Computed values

compound	symmetry	functional	surface energy per unit area [J/m²]
(10-11)-oriented SnZnMg surface	#186	r²SCAN	0.71